DFT results

r2SCAN+D3(BJ) predicts that monoclinic C₆H₈N₂ (space group P2₁/c, no. 14) (at 1.5 GPa) has a longest distance from N to its first shell of neighbours of 1.338 Å and a change in volume of -8.940 %.

DFT-HSE06 gives triclinic GaAl₅N₅As (space group P1, no. 1) (+1.2% biaxial strain in the (001) plane) a longest distance from N to its first shell of neighbours of 2.059 Å and a strain normal to the (001) plane of -0.961 %.

DFT-r2SCAN predicts that orthorhombic tantalum(V) nitride (+3% uniaxial strain along [001]) has a longest distance from N to its first shell of neighbours of 2.284 Å and a mean transverse strain of -0.726 %.

HSE06+D3 gives monoclinic C₅H₁₃Cl₃N₂Zn (space group P2₁, no. 4) (at 8 GPa) a longest distance from N to its first shell of neighbours of 1.031 Å and a change in volume of -22.55 %.

r2SCAN+D3(BJ) predicts that orthorhombic C₆H₂Br₂N₂O (space group P2₁2₁2₁, no. 19) (at 2 GPa) has a longest distance from N to its first shell of neighbours of 1.365 Å and a change in volume of -11.15 %.

DFT-PBEsol gives LaMn2Si2N (space group Cmmm) a longest distance from N to its first shell of neighbours of 1.975 Å.

DFT-r2SCAN predicts that monoclinic PbMg₃SrN₄ (space group Cm, no. 8) (+1.5% uniaxial strain along [001]) has a longest distance from N to its first shell of neighbours of 2.391 Å and a mean transverse strain of -0.279 %.

DFT-r2SCAN predicts that orthorhombic WMoHfN₃ (space group Imm2, no. 44) (at 2.5 GPa) has a longest distance from N to its first shell of neighbours of 2.126 Å and a change in volume of -0.894 %.

r2SCAN+D3(BJ) predicts that monoclinic C₁₀H₈BrN₃O₂ (space group P2₁/m, no. 11) (+1% biaxial strain in the (001) plane) has a longest distance from N to its first shell of neighbours of 1.433 Å.

r2SCAN+D3(BJ) gives monoclinic C₆H₆BrN (space group P2₁/m, no. 11) (at 1.5 GPa) a longest distance from N to its first shell of neighbours of 1.336 Å and a change in volume of -9.743 %.

HSE06+D3 gives triclinic C₇H₉NO₂S (space group P1, no. 1) a longest distance from N to its first shell of neighbours of 1.018 Å.

r2SCAN+D3(BJ) gives triclinic C₆Al₂Cl₁₀N₂S₄ (space group P-1, no. 2) (at 0.5 GPa) a longest distance from N to its first shell of neighbours of 1.339 Å and a change in volume of -3.465 %.

DFT-HSE06 gives Al8N4AsP3 (space group Cm) (+0.75% uniaxial strain along [010]) a longest distance from N to its first shell of neighbours of 2.036 Å and a mean transverse strain of -0.121 %.

r2SCAN+D3(BJ) predicts that triclinic C₂₈H₁₄Cl₂N₄ (space group P-1, no. 2) (+1.5% biaxial strain in the (001) plane) has a longest distance from N to its first shell of neighbours of 1.323 Å and a strain normal to the (001) plane of -1.429 %.

HSE06+D3 predicts that triclinic C₁₀H₆Cl₂N₂S₂ (space group P-1, no. 2) has a longest distance from N to its first shell of neighbours of 1.376 Å.

rVV10 predicts that C31H27NO (space group P1) has a longest distance from N to its first shell of neighbours of 1.478 Å.

HSE06+D3 gives monoclinic C₇H₆N₂ (space group P2₁, no. 4) (at 1 GPa) a longest distance from N to its first shell of neighbours of 1.344 Å and a change in volume of -6.629 %.

HSE06+D3 gives monoclinic CH₈AsN₃O₄ (space group P2₁/c, no. 14) (at 8 GPa) a longest distance from N to its first shell of neighbours of 1.014 Å and a change in volume of -19.87 %.

HSE06+D3 predicts that triclinic C₃H₅N₉ (space group P-1, no. 2) has a longest distance from N to its first shell of neighbours of 1.438 Å.

DFT-r2SCAN gives monoclinic Al₂Ga₂N₃P (space group Cm, no. 8) (-2% uniaxial strain along [001]) a longest distance from N to its first shell of neighbours of 2.111 Å and a mean transverse strain of 0.453 %.

HSE06+D3 gives monoclinic C₁₀H₈N₂ (space group P2₁/c, no. 14) (at 4.5 GPa) a longest distance from N to its first shell of neighbours of 1.167 Å and a change in volume of -20.35 %.

r2SCAN+D3(BJ) predicts that triclinic C₂₈H₁₂F₄N₄O₂S₂ (space group P-1, no. 2) (at 2 GPa) has a longest distance from N to its first shell of neighbours of 1.157 Å and a change in volume of -9.822 %.

DFT-r2SCAN predicts that monoclinic Hf₄N₃ (space group C2/m, no. 12) (-3% biaxial strain in the (001) plane) has a longest distance from N to its first shell of neighbours of 2.301 Å and a strain normal to the (001) plane of 2.511 %.

r2SCAN+D3(BJ) gives triclinic C₁₄H₂₂Cl₂Cu₂N₄O₂ (space group P-1, no. 2) (at 2 GPa) a longest distance from N to its first shell of neighbours of 1.444 Å and a change in volume of -10.09 %.